* clean NiAl(110) slab, Cl atom (bonded to Zr, and to Al of the surface; one of 4 alike) of intact adsorbed ZrCl4, adsorbed at a surface density of 1.08 × 10¹⁴ per cm²: r²SCAN ΔSCF on r²SCAN+rVV10 geometries (remark: its lab check passed, but had no case like this) core-level Cl 2p3/2 binding energy (from the Fermi level, calibrated to one measured line) 198.75 eV